Simulation summary

surface reaction RhCl3* → RhCl2* + Cl* on the Si-terminated MnP-type RhSi(011) surface (axes b < a < c) by r²SCAN+rVV10//rev-vdW-DF2 (remark: the same calculation in rev-vdW-DF2 missed its lab check; the barrier may be too low, as DFT didn't follow the whole path; it probably has a faster way to split) → activation energy from the adsorbed reactant 0.46 eV, transition-state energy relative to the gas-phase reactant -4.51 eV
zinc-blende gallium monoarsenide (#216), substitutional platinum impurity at the gallium site, [defect] = 1×10²⁰ cm⁻³, q = -1, ignoring scattering from mobile carriers by r²SCAN + T-matrix and Boltzmann transport (remark: this method missed its lab check on dopants that give free carriers; rough, as its electronic state depends on the k-points; sensitive to a small gap between the defect's levels) → mean phonon-defect scattering rate at 0.5 THz (mass perturbation only) 0.039 ns⁻¹, mean phonon-defect scattering rate at 1 THz (mass perturbation only) 1.1 ns⁻¹, mean phonon-defect scattering rate at 1.5 THz (mass perturbation only) 23 ns⁻¹, mean phonon-defect scattering rate at 2 THz (mass perturbation only) 62 ns⁻¹, mean phonon-defect scattering rate at 3 THz (mass perturbation only) 24 ns⁻¹, mean phonon-defect scattering rate at 4 THz (mass perturbation only) 9.0 ns⁻¹
silicon–carbon bond rupture by F⁻ together with NH4⁺ in water for the Si(OSiH3)3–CH3 cluster representing a low-k organosilicate, adduct-free direct pathway, 1 M etchant as a preformed complex, 3 added explicit waters by ωB97M-V/SMD//B3LYP-D4 (remark: this method missed its lab check) → in vacuo electronic energy contribution to the free energy of activation at 25 °C 139.6 kJ/mol, solvation part of ΔG_act (continuum model, T = 25 °C) 3.0 kJ/mol, zero-point component ΔE_ZPE of the Gibbs activation energy at 25 °C -11.1 kJ/mol, thermal correction to ΔH‡ at 25 °C (ZPE not included) 6.2 kJ/mol, −TΔ‡S (25 °C) 43.2 kJ/mol
surface reaction cyclo[C(CC)CHCHCHCHCH](ads) → cyclo[C(CC)CCHCHCHCH](ads) + H(ads) on Mo(111) by r²SCAN+rVV10//rev-vdW-DF2 (remark: not checked against measurements) → reaction energy at infinite separation of the adsorbed species -0.38 eV
the Σ11 (441)/(-2-25)[1-10] asymmetric tilt grain boundary in fcc Rh by DFT-PBEsol (remark: not checked against measurements; a lower structure may exist; the work of separation may be too high; may not be converged; may depend on the cell's size) → W_sep 4.45 J/m2
a free-standing (001) film of 8 cation layers cut from monoclinic (P21/c) HfO2, with 2 H2O taken up on each face per 26 Å² cell by one-shot HSE06 on r²SCAN+rVV10 orbitals and geometries (remark: not checked against measurements; sensitive to the arrangement of H) → ionization energy shift with respect to the bare film (referenced to the bulk band edge, average of both faces) -1.46 eV
H2* on Ru(10-11) by detailed balance with unit sticking on r²SCAN+rVV10//rev-vdW-DF2 (remark: the same calculation in rev-vdW-DF2 missed its lab check on binding energies; some starts fell apart, so it may be short-lived) → base-10 logarithm of the desorption rate constant in s⁻¹ at 200 °C 7.4, base-10 logarithm of the desorption rate constant in s⁻¹ at 300 °C 8.6, base-10 logarithm of the desorption rate constant in s⁻¹ at 400 °C 9.4
amorphous SiO2 surface with an OH density of 4.1 nm⁻², isopropoxodimethylaluminium adsorbed on a full inhibitor layer of (dimethylamino)trimethylsilane (bound by SiMe3(NMe2) + H* → SiC3H9* + C2H7N; 2.8 per nm²), 1.45 nm² of surface per supercell by r²SCAN+rVV10 (remark: one patch of a glass that a learned potential made; the slab has a lower form) → nearest-neighbour distance from the molecule's Al to inhibitor C 2.76 angstrom, vertical position of the precursor's Al atom relative to the topmost non-hydrogen atom of the unperturbed layer, positive above -0.1 angstrom, Q_Bader(adsorbate) 0.01 e
(0001) face of beta-Si3N4 carrying 6.0 NH2 sites and 6.0 NH sites per nm², band of the antisymmetric N-H stretch of weakly hydrogen-bonded NH2 bonded to Si (4 modes per cell) at the reacting site before the step N-MoF5* + NH3 → N-MoF4(NH2)* + HF (earlier: MoF6 binds at N-H and loses F as HF; one surface proton had also moved), computational cell 1.5 nm² in area by DFT-PBEsol (remark: such values missed their lab check in r2SCAN+rVV10) → ω_harm (intensity-weighted mean) 3514 cm⁻¹
cubic In2O3 (space group Ia-3) in which F replaces 2.08% of the O atoms (9.5×10²⁰ cm⁻³), without spin-orbit coupling, periodic arrangement of neutral dopant atoms, undoped bulk r2SCAN cell dimensions by HSE06 on r²SCAN geometries (remark: not checked against measurements) → ε_F − ε_c 1.218 eV
the reaction Al(CH3)3* → Al(CH3)2* + CH3* on Al/Ni-terminated NiAl(110) precovered with 8.5 CO per nm², 0.94 nm² cell by harmonic transition-state theory on rev-vdW-DF2 (remark: this method missed its lab check on clean surfaces' barriers; the barrier may be far too high, as the top wasn't joined to the reactant; no saddle, as the path falls straight to the products) → log10 of the backward rate constant in site⁻¹ s⁻¹ at 300 °C and unit coverages 9.1
amorphous Si40O70 (SiOₓ, x = 1.75), reaction Si-O + NH3 → Si-NH2 + H-O of one molecule with one Si-O bond, pre-reaction complex at one 1.63 Å bond chosen for a low-energy transition state, attacked Si bonded to 4 O, leaving O bonded to 2 Si, Si–O–Si angle 137° by r²SCAN+rVV10 (remark: the glass is a bond-switching model) → Si–O distance (attacked atom to leaving atom) 1.72 angstrom, Si–N distance (attacked atom to the molecule's N) 1.95 angstrom, distance between the attacking molecule's nitrogen and the transferring hydrogen 1.02 angstrom, r(leaving O···transferred H) 2.39 angstrom
H-terminated Si(110) except at the reaction site, reaction GeH4(g) → GeH3* + H* (dissociative adsorption) at two bonded surface atoms (bare Si and bare Si), slab model with a 1.25 nm² lateral cell by rev-vdW-DF2//r²SCAN+rVV10 (remark: r2SCAN+rVV10 missed its lab check on barriers) → E_a (relative to the adsorbed state) 0.47 eV, saddle-point energy relative to the separated reactants 0.11 eV, activation energy of the reverse reaction 2.38 eV, energetic span of the reaction path (largest rise from any state to a later one) 0.47 eV
otherwise clean silicon (001)-2×1 surface with one carbon atom just beneath the site, reaction SiH2Cl* → SiH2* + Cl* (decomposition of an adsorbed fragment; the group's Cl moves to a surface Si atom that is two bonds from its site, and its Si atom bonds to a surface Si atom that is two bonds from its site) at the two atoms of one dimer (Si-SiH2Cl and Si-Cl), slab model with a 2.36 nm² lateral cell by r²SCAN+rVV10 (remark: not checked against measurements) → best-site reaction energy to the product, among the sites sampled -1.17 eV
Ge(110)-Cl surface, reaction GeH4(g) + Cl* → H* + GeH3Cl(g) (exchange with a surface group; the two bonds swap partners) at a surface Ge atom, slab model with a 1.36 nm² lateral cell by RPBE//r²SCAN+rVV10 (remark: not checked against measurements; includes the strain of a crowded layer) → adsorption energy of the reactant before it reacts (negative values mean binding) 0.06 eV, ΔE_rxn from the separated reactants to the separated products -0.73 eV, reaction energy to the adsorbed product state, referenced to the separated reactants, before desorption 1.64 eV
amorphous InGaZnO_x (In/Ga/Zn molar ratio 1/3/6), O atom (neighbours Ga at 1.76 Å (which has 3 O), In at 2.08 Å (5 O), Zn at 2.11 Å (4 O); 3.23 Å from the defect) at an O vacancy (charge +2; the missing O was bonded to 2 Ga and 2 Zn; nearest metals Zn at 2.4 Å, Ga at 2.4 Å, Zn at 2.5 Å, Ga at 3.0 Å and Zn at 3.1 Å), broadening = 1 eV, energy calibrated to expt. ZnO peak by r²SCAN with half a core hole (remark: not checked against measurements; a learned potential made the glass) → O K-edge absorption intensity at the top of peak 1 of 4 (as a cross section) 0.97 Mb, σ_abs at O K-edge peak 2 of 4 0.87 Mb, O K-edge XANES intensity at the top of peak 3 of 4 (as a cross section) 0.80 Mb, photoabsorption cross-section σ at O K-edge peak 4 of 4 0.52 Mb
zircon-type ZrSiO4, substitutional fluorine impurity at the oxygen site paired with a hydrogen interstitial, ground-state structure at each charge state q by DD-r²SCAN (remark: the pair may not be bound; not checked against measurements) → minimum principal component of the elastic dipole tensor, charge state +2, Fermi level at the valence band maximum (positive for expansion) -1.4 eV, intermediate principal component of the defect elastic dipole in charge state +2, Fermi energy at the valence-band maximum, positive for a defect that expands the host 6.2 eV, highest elastic dipole principal value for the defect with charge +2, Fermi level at the top of the valence band (expansion positive) 13.9 eV
InGaZnO4 (P2/m), P on O's site, with its cations ordered, on the O site with 2 Ga + 2 Zn neighbours at a mean 2.03 Å, net spin 0 μB at charge +1 and 1 μB at charge 0, in a metastable form at charge +1 by DFT-r2SCAN (remark: one charge is never the lowest (negative U); one vibration describes it poorly; such values missed their lab check) → HR factor, q = +1, starting at the q = 0 geometry 30, ħω_eff, charge state q = +1, along the +1/0 configuration coordinate 29 meV, ħω_eff, charge state q = 0, along the +1/0 configuration coordinate 19 meV
gaseous MoHF4⁻, anion of: tetrafluorohydridomolybdenum by ωB97M-V//ωB97X-D3(BJ) → multiplicity of the electronic ground state 3
dissociation of adsorbed SiHF2 into adsorbed SiF2 and an adsorbed H atom on Si-terminated PtSi(011) (axes b < a < c) by optB88-vdW//rev-vdW-DF2 (remark: not checked against measurements) → reaction energy at infinite separation of the adsorbed species -0.30 eV
hydroxylated cubic bixbyite Y2O3(111) (3.1 bridging OH/nm²), C atom (in C2H5S; bonded to 2 H, C and S) of the adsorbed product of the step OH* + EtSH → SEt* + H2O, areal coverage of 0.52 per square nanometer by r²SCAN+rVV10 (remark: the product may have lower forms) → d_C-H 1.09 angstrom, bond distance R(C–C) 1.52 angstrom, d_C-S 1.83 angstrom, height relative to the topmost heavy atom of the surface before adsorption 2.3 angstrom
gaseous ScF2, name: scandium difluoride by PBE0-D3(BJ)//ωB97X-D3(BJ) → adiabatic IP 7.02 eV
third transition state in the aqueous cleavage of the Si-O bond of Si(OH)2F-OSi(OH)3 (a cluster model of SiO2) by water (helped by acetic acid), 3 further explicit waters, etchant at 1 mol/L, associative path; at this point: Si-O breaks by ωB97M-V/SMD//B3LYP-D4 → Si-O Wiberg bond order (bond to the leaving group) 0.19, IAO charge on the central Si atom 1.97 e, IAO atomic charge on the departing O atom -0.88 e
surface reaction NH* + O* → OH* + N* on the Ni/Si-terminated NiSi(111) surface by rev-vdW-DF2 (remark: a much lower path may exist) → N-H separation at the saddle point for the dissociating bond 1.25 angstrom, H–O distance in the transition state, forming bond 1.28 angstrom, ν_imag of the transition state (magnitude, slab frozen) 1151 cm⁻¹, net adsorbate charge at the transition state from Bader analysis -2.81 e, zero-point energy correction to the forward activation energy -0.13 eV
O vacancy holding one H in amorphous In-Zn oxide (In:Zn = 5:1) by HISS (remark: a learned potential made the glass; not checked against measurements) → site-to-site variation (standard deviation) of the reaction energy per H, vacancy (q = +2) filled from H2 gas to give the filled vacancy (q = +1), Fermi level at CBM 0.50 eV, site-to-site variation (standard deviation) of the reaction energy per H, vacancy (q = 0) filled from H2 gas to give the filled vacancy (q = +1), Fermi level at CBM 0.67 eV
the gas-phase dissociation LaCl2(OMe) → LaCl2 + OCH3 by r²SCAN-D4//ωB97X-D3(BJ) (remark: not checked against measurements) → bond dissociation energy (BDE) at 0 K 4.74 eV
B3 aluminium arsenide, substitutional beryllium impurity at the aluminum site by DD-RSH-CAM + a hydrogenic model with r²SCAN's band mass (remark: this method missed its lab check) → E(0/-) - E_VBM 0.10 eV, E_CBM - E(0/-) 2.14 eV
the gas-phase dissociative electron attachment e⁻ + 4-MeOC6H4NH2 → C6H6NO (SMILES Nc1ccc([O])cc1) + CH3⁻, parent molecule: 4-methoxyaniline by ωB97M-V//ωB97X-D3(BJ) (remark: not checked against measurements) → thermochemical threshold E_th(0 K) 2.35 eV
rutile TiO2 with 1 Ti replaced by Al and 1 O by F in a supercell of 8 formula units, energetically most favorable arrangement found, stress-free monoclinic cell (Cm), referred to ideal rutile axes with a ≤ b by DFT-PBEsol (remark: not checked against measurements) → unit cell parameter a 4.583 angstrom, lattice parameter b 4.583 angstrom, unit cell parameter c 2.935 angstrom, cell volume per formula unit 30.81 Å^3, greatest deviation of any interaxial angle from 90° 1.0 °
amorphous Al2O3 surface with an OH density of 7.2 nm⁻², reaction [C2H3O2]* + MoO2Cl2 → Cl* + [C2H3O2]MoO2Cl* at a full inhibitor layer of acetic acid (bound by AcOH + OH* → C2H3O2* + H2O; 5.4 per nm²), less one molecule per cell,, A = 1.11 nm², P = 10 Pa by transition-state theory on rev-vdW-DF2//r²SCAN+rVV10 (remark: not checked against measurements; one patch of a glass that a learned potential made; the product can fall back, so it assumes a further step that takes 1 s; the reference layer relaxed to a lower form; the slab has a lower form; with estimated vibrations) → log10 of net reaction events per site per second at 250 °C, disregarding competing reactions -14.4, log10 of net reaction events per site per second at 400 °C, disregarding competing reactions -14.3, log10 of net reaction events per site per second at 550 °C, disregarding competing reactions -14.2
bare TiN(100) surface, O atom (bonded to C; one of 2 alike) of intact adsorbed CoCp(CO)2, areal coverage of 0.86 per square nanometer by PBEsol ΔSCF on r²SCAN+rVV10 geometries (remark: not checked against measurements; partly dissociated, with a bond stretched by over 18%) → core-level O 1s binding-energy shift (relative to O bonded to C in gaseous CoCp(CO)2, after adding the adsorbate-free surface's work function) -3.91 eV
Zn in place of one Mo atom 1.5 Å below the Si-terminated Mo3Si(110) surface, Zn relaxes off the site by rev-vdW-DF2 → signed vertical distance of Zn above the clean slab's top atoms -0.15 angstrom, off-center displacement of Zn 1.38 angstrom, distance from the zinc atom to its nearest silicon neighbor 2.34 angstrom, distance from the zinc atom to its nearest molybdenum neighbor 2.70 angstrom, Bader charge on Zn -0.07 e, greatest distance moved by a host atom 0.16 angstrom